crystal, symmetry, system, method, remark, result
MnCo2In, Fm-3m, -, PBEsol+DMFT, -, calculated energy gap 0.0 eV
orthorhombic ordered In0.75Ga0.25Te0.5S0.5, "F222, No. 22", at 3 gigapascals, MACE-MPA-0 (machine-learned potential), -, volume per atom 26 Å3/atom
tetragonal Co3Mo2Al, "P4/mmm, No. 123", -, GGA-PBEsol, -, volume per atom 12 Å3/atom
rhombohedral Ag7Zr6F31, "R-3, No. 148", uniaxial strain ε = +1% along [11-20], r2SCAN+rVV10+SOC, -, electron effective mass 0.72 mₑ
triclinic Hf2ZrSnS8, "P1, No. 1", -, rev-vdW-DF2, doubtful: the gap is so narrow that the bands may be inverted, orientationally averaged effective hole mass (harmonic average) 0.680 mₑ
orthorhombic Os2Au5Si, "Pbam, No. 55", -, MS0, -, electronic density of states near the Fermi level (within about 0.4 eV) 0.594 states/eV per atom
tetragonal Sc2Rh4PbAl, "P4/mmm, No. 123", -, MACE-MPA-0 (machine-learned potential), -, volume per atom 16 Å3/atom
orthorhombic Lu2Ir5B4, "Fmmm, No. 69", -, r2SCAN+SOC, -, electronic density of states near the Fermi level (within about 0.4 eV) 0.248 states/eV per atom
Ti6Ga2S, Fm-3m, -, GGA-PBEsol, -, volume per atom 16 Å3/atom
rhombohedral GeSi2C2, "R3m, No. 160", -, DFT-LDA, -, electronic density of states near the Fermi level (within about 0.2 eV) 0.121 states/eV per atom
monoclinic Sn2Ge5Se3Te4, "Cm, No. 8", "biaxially strained by +3% in the (100) plane, cell otherwise fixed", HSE06 hybrid DFT, -, "calculated direct gap E_g,dir 0.389 eV"
Rb2SiF6, Fm-3m, -, r2SCAN meta-GGA, -, electron effective mass 0.53 mₑ
cubic RhSi2, "Fm-3m, No. 225", -, rMS-RPBEl, -, electronic density of states near the Fermi level (within about 0.2 eV) 0.338 states/eV per atom; average Fermi velocity 8.346 10⁵ m/s
CuPt-ordered Ga2PAs, R3m, at 0.5 GPa, PBEsol+SOC, -, orientationally averaged effective hole mass (harmonic average) 0.138 mₑ
trigonal CaBSbO5, "P3121, No. 152", -, r2SCAN0, -, "calculated direct gap E_g,dir 4.269 eV"
monoclinic SrGe2I6, "C2/m, No. 12", +2% isotropic strain within the (001) plane, evGW0@r2SCAN, -, calculated energy gap 3.4 eV